DFT results

[r²SCAN] monoclinic hafnium oxide [P2_1/c], Ta-for-Hf substitution (TaHf), total magnetic moment 1 μB for q = 0 and 2 μB for q = -1 (remark: such values missed their lab check): relaxation energy (charge 0, from the geometry of charge -1) = 0.73 eV, Huang Rhys factor (charge 0, from the geometry of charge -1) = 14, effective phonon energy (charge 0, along the 0/-1 configuration coordinate) = 42 meV, effective phonon energy (charge -1, along the 0/-1 configuration coordinate) = 39 meV
[r²SCAN] alpha-quartz SiO2 [P3221], P on O's site, charge -1, atom: P with 2 Si at 2.09 to 2.10 Å, part of the defect: Bader charge of P (ground state) = -1.73 e